DFT results

Calculations on orthorhombic CaIr2O5 (space group Cmc2_1) with DFT (r2SCAN) (remark: the magnetic order is undecided) yield a net magnetization of 0.00 μB/atom.